We ran RPBE ΔSCF on r²SCAN+rVV10 geometries on a C atom (bonded to H and 2 C, and to Ru of the surface; one of 4 alike) of intact adsorbed CpH on bare RuAl(110) (coverage 1.00 per nm²) (remark: not checked against measurements) and found that its core-level C 1s binding-energy shift (relative to C bonded to H and 2 C in gaseous CpH, a mean over 4 such atoms, after adding the adsorbate-free surface's work function) is -1.78 eV.
When Mo–O bond cleavage in MoO2(OH)-OMoO2OH (a cluster model of MoO3) by OH⁻ in aqueous solution (2 extra explicit H2O, [etchant] = 1 M, hydrolysis pathway) is calculated with PBE0-D3(BJ)/SMD//B3LYP-D4 (remark: this method missed its lab check; includes the metal's uptake of water; the metal may hold too few waters; forms with a further bridge, which can be much lower, were left out), the relative Gibbs energy of the pre-reactive complex (25 °C, separated reactants as zero) is -117.0 kJ/mol, the activation free energy ΔG‡ for breaking the Mo-O bond at 25 °C (referenced to infinitely separated reactants) is -79.5 kJ/mol and the ΔG of the product complex vs. separated reactants (25 °C) is -95.9 kJ/mol.
We ran r²SCAN on r²SCAN+rVV10 geometries on a freestanding (111)-oriented film of R3-phase HfO2 (5 cation layers thick) (orientation indexed to a 5.1 × 5.1 × 5.1 Å cell, 4 H2O taken up at each surface in every 44 Å² lateral cell, face naming from the as-cut polarization) (remark: not checked against measurements; the film left that phase as it relaxed, and what it became depends on the search; some molecules are loosely bound and turn easily; sensitive to the arrangement of H) and found that its E_vac(P+ face) − E_vac(P− face) is 0.73 eV.
We ran HSE06 ΔSCF on r²SCAN+rVV10 geometries on an F atom (bonded to 2 In of the surface; one of 2 alike) of reacted ClF3 (split into Cl (on In and P), 2 × F (on In) and F (on P)) on clean InP(110) slab (0.68 nm⁻² coverage) (remark: its lab check passed, but had no case like this; other products may be lower) and found that its F 1s binding energy (referenced to the vacuum level of the adsorbate-free surface, calibrated to one measured line) is 688.86 eV.
We ran r²SCAN+rVV10 on one Au adatom on strained Ag(111) (ε_xx = ε_yy = +1.5%) and found that its nearest-neighbour distance to Ag at the preferred adsorption site is 2.69 angstrom, its height above the topmost atom of the clean surface at the most stable adsorption site is 2.03 angstrom, its atoms-in-molecules (AIM) charge at the lowest-energy site is -0.33 e, its absolute value of the Hirshfeld-projected spin moment on the adatom, most stable site is 0.00 Bohr magnetons and its E_hcp − E_fcc is 0.016 eV.
We ran LAK on r²SCAN geometries on a Ga atom (bonded to 5 O; to 4 O without the defect; 3.99 Å from the defect) at an O vacancy holding one H (charge -1; as H on metal; the missing O was bonded to 1 In and 3 Zn; nearest metals Zn at 1.7 Å, Zn at 1.9 Å, In at 2.0 Å, Zn at 2.1 Å and Zn at 3.3 Å) in amorphous InGaZnO_x (In/Ga/Zn molar ratio 3/1/2) (remark: such values missed their lab check; a learned potential made the glass; it may ionize in a larger cell; metals trap two of the electrons, and in HSE06 such forms are almost never as stable as charge +1) and found that its C_Q(⁷¹Ga) is 21.9 MHz.
We ran HISS on a nearest-neighbor N_O–H_i pair in bixbyite In2O3 in Ia-3 (net spin moment: 1 μB for charge +3, 0 μB for charge +2, metastable defect configuration for charge +3) (remark: it has rearranged away from the named sites; one charge is never the lowest (negative U); the pair isn't bound at some charges; such values missed their lab check) and found that its vertical emission energy for radiative electron capture at charge state +3 is 0.93 eV.
When NH2NH adsorbed on Mo(110) precovered with 7.1 CO per nm² (1.12 nm² cell) is calculated with rev-vdW-DF2, the shortest N–Mo bond length between adsorbate and surface is 2.13 angstrom, the N–H bond length in the adsorbate is 1.03 angstrom and the nitrogen–nitrogen bond length in the adsorbate is 1.44 angstrom.
We ran r²SCAN+rVV10 on a free-standing (010) film of 6 cation layers cut from polar orthorhombic (Pca21) Hf0.5Zr0.5O2 (polar axis c, Hf and Zr in alternate planes, with 2 × (O added as a peroxide) on each face per 27 Å² cell) (remark: not checked against measurements) and found that its average bond length d_avg of O coordinated to 4 metal atoms at the surface with lower E_vac is 2.18 angstrom, its mean Bader charge on O atoms coordinated by 4 cations on the lower-vacuum-level face is -1.30 e, its mean bond length of peroxide O bound to 2 cations (at the face with the lower vacuum level) is 2.33 Å and its mean Bader charge of peroxide O bound to 2 cations (at the face with the lower vacuum level) is -0.69 e.
We ran rev-vdW-DF2 on the H adatom on F-precovered, Si-terminated Mo3Si(110) (17.7 F/nm²) (simulation cell of 1.35 nm² in the surface plane) (remark: the surface itself rearranges) and found that its shortest H–Mo bond length between adsorbate and surface is 1.82 angstrom.
We ran HISS on missing O atom with H added, near the boundary of amorphous HfO2 on amorphous SiO2 (0.8 Å from interface 1 on the amorphous SiO2 side) (remark: one site in one model; includes a wider rearrangement of the stack; the same calculation in HSE06 missed its lab check) and found that its E_t − E_v (+1/-1), a-HfO2 is 4.22 eV.
We ran r²SCAN+rVV10 on the reaction Al-O + HF → Al-F + H-O of one molecule with one Al-O bond in MgAl2O4 in the amorphous state (one bond selected for low product energy, r = 1.75 Å, CN(attacked Al) = 4 O, CN(leaving O) = 2 Al + 1 Mg, angles to the bond at the leaving atom 96° and 132°) (remark: a learned potential made the glass; other bonds change too; the molecule falls apart with no barrier; the attacked bond doesn't fully break; includes a lasting rearrangement of the glass) and found that its change in zero-point energy on reaction (from the free molecule and the empty glass) is 0.11 eV.
We ran HSE06 on a nearest-neighbor B_Al–Be_Al pair in wurtzite AlN in P63mc (lowest-energy structure taken separately for each charge) (remark: not checked against measurements) and found that its defect relaxation volume in charge state -1 at E_F = E_VBM is -13.9 Å3, its relaxation volume at charge -1, Fermi level at the bottom of the conduction band is -20.9 Å3, its sensitivity of the defect formation energy to biaxial tensile strain in the (001) plane, charge state -1, electron chemical potential at the VBM is 169 meV/%, its dE_f/dε for uniaxial stress ∥ [100] (ε > 0 in tension, q = -1, E_F = E_VBM, min. over orientations) is 52 meV/% and its formation energy change per unit tensile strain under [100] uniaxial stress, highest value over orientations, q = -1, E_F at the valence band maximum is 69 meV/%.
When the bimolecular gas-phase abstraction step F + Al(CH3)2Cl → Al(CH2)(CH3)Cl + HF is calculated with transition-state theory with Eckart tunneling on r²SCAN-D4//ωB97X-D3(BJ) (remark: in ωB97M-V at 300 °C it's limited by collisions, so only an upper bound; overstated, as the saddle lies below the reactants; the pair may be trapped as a complex), the log10 of the high-pressure-limit rate constant (cm³ molecule⁻¹ s⁻¹) at 100 °C is -9.3, the log10 of the high-pressure-limit rate constant (cm³ molecule⁻¹ s⁻¹) at 200 °C is -9.2, the log10 of the high-pressure-limit rate constant (cm³ molecule⁻¹ s⁻¹) at 300 °C is -9.2 and the log10 of the high-pressure-limit rate constant (cm³ molecule⁻¹ s⁻¹) at 400 °C is -9.1.
We ran HSE06 on a nearest-neighbor Ti_Si–H_i pair in β-Si3N4 in P63/m (net spin moment: 0 μB for charge +1, 1 μB for charge 0, metastable defect configuration for charge 0) (remark: such values missed their lab check) and found that its emission linewidth at 0 K for electron capture by the +1 charge state is 0.60 eV and its emission linewidth at 0 K for hole capture by the 0 charge state is 0.59 eV.
When the Rh_Pd defect 4.5 Å below the Pd(111) surface is calculated with BEEF-vdW on rescaled rev-vdW-DF2 geometries (remark: the same calculation in rev-vdW-DF2 missed its lab check on pure metals), the reaction energy ΔE for host + Rh(s) → Rh-substituted host + Pd(s) is 0.29 eV.